DFT results

Task: estimate the r2SCAN meta-GGA result for a Ga atom (neighbours O at 1.84, 1.84 and 1.94 Å; nearest metal Ga at 3.01 Å; 1.75 Å from the defect) with the most spin in its sphere at an O vacancy (charge +1; the missing O was bonded to 3 Ga; nearest metals Ga at 1.8 Å, Ga at 1.9 Å, Ga at 2.9 Å, Zn at 3.7 Å and Ga at 3.7 Å) in amorphous Ga-Zn oxide (Ga:Zn = 5:1) (remark: not checked against measurements; a learned potential made the glass; this method's Ga and In couplings were 30 to 70% too small in two measured radicals; the isotropic part lacks core polarization; this form is never the stable one in HSE06).
Answer: isotropic ⁶⁹Ga hyperfine coupling 3092 MHz, principal ⁶⁹Ga hyperfine value (smallest in size) 3016 MHz, principal ⁶⁹Ga hyperfine value (middle in size) 3017 MHz and principal ⁶⁹Ga hyperfine value (largest in size) 3243 MHz

Q: What does a mean-field microkinetic model on r²SCAN+rVV10//rev-vdW-DF2 (worse than guessing on published processes) give for thermal ALD of Rh on Rh(211) using CpRh(butadiene) followed by HCOOH (doses: 10 Pa for 2 s then 100 Pa for 10 s, with 5 s purges) (remark: this model missed its lab check; every site acts as a step edge in the model; the precursor already loosens a ligand as it lands; the model has no sink for the precursor's carbon, so any that stays limits growth; the slab's lower magnetic state isn't used; self-limited growth)?
A: The net Rh growth per cycle (400 °C) is 1.7 atoms/nm².

Q: What does RPBE give for Si at the Cu/TiN coincidence phase boundary with (111) planes facing each other and N-terminated TiN (one impurity atom per 0.66 nm², near-coincidence match of 4:3 surface cells, in-plane rotation 30°, misfit accommodated by straining TiN -2.4% and -2.4%) (remark: the same calculation in r2SCAN missed its lab check; an idealized interface, with no sites tried inside the TiN)?
A: The Rice-Wang change in the work of separation per solute atom (negative if embrittling) (solute on the Cu fracture surface) is 0.00 eV.

Q: What does RPBE give for substitutional Cu in hcp elemental ruthenium [P6_3/mmc] (remark: the same calculation in PBEsol missed its lab check)?
A: The relaxation volume is -0.9 Å³, the slope of the formation energy with tensile biaxial strain in the (001) plane is 35 meV/% and the slope of the formation energy with tensile strain under uniaxial stress along [100] is 13 meV/%.

Q: What does rev-vdW-DF2 on r²SCAN+rVV10 geometries give for the reaction Si-H + H2O → Si-OH + H2 of one molecule with one Si-H bond in amorphous Si44N62H26 (a model of SiN:H at 20 at.% H concentration) (for one representative 1.48 Å bond, attacked Si with Si–H 1.48 Å and Si–N 1.74, 1.75 and 1.78 Å, leaving H bonded to 1 Si) (remark: the same calculation in r2SCAN+rVV10 missed its lab check on reaction energies; the glass is a bond-switching model)?
A: The reaction energy (from the free gas and the empty glass, with the by-product removed to the gas, negative if favourable) is -1.06 eV.

Task: estimate the LAK on r²SCAN geometries result for GaN (P63mc) with Be on 1.39% of the Ga sites (6.1×10²⁰ cm⁻³) (periodic array of neutral dopants, at the undoped r2SCAN lattice, no spin-orbit coupling) (remark: not checked against measurements).
Answer: Fermi level below the valence band edge (undoped host with as many holes in jellium) 0.103 eV

Task: estimate the PBE0-D3(BJ)/SMD//B3LYP-D4 with no outer waters and a literature proton hydration energy result for the aqueous equilibrium [Ti(OH)4(H2O)2] + HSO3⁻ + H⁺ ⇌ [Ti(SO3)(OH)2(H2O)2] + 2 H2O (ligand, in any protonation state: sulfite) (remark: not checked against measurements, and ωB97M-V/SMD's mean absolute error on binding constants is 8.1 log units).
Answer: log10 of the equilibrium constant at 25 °C 11.5

Q: What does LAK give for La on Al's site in a stack of amorphous Al2O3 between W(110) electrodes with 6.2 more O per nm² (9.5 angstrom from the electrode's outer atomic plane at interface no. 1, inside non-crystalline Al2O3, bonding partners 5 O, 8.8×10¹³ per square centimetre) (remark: one site in one model; includes a wider rearrangement of the stack; not checked against measurements)?
A: The formation energy at the electrode's Fermi level (against double hcp La and fcc Al) is -0.79 eV.